Simulation summary

Compound  Space group  Case  Theory  Activation energy of copper self-diffusion in the defect-free crystal from molecular dynamics with a DFT-corrected interatomic potential [eV]
CuKLa$_{2}$Te$_{4}$  P2/m, #10  element: Cu, temperature: 600, vacancies: 0  PET-MAD corrected by r²SCAN, by classical dynamics  0.41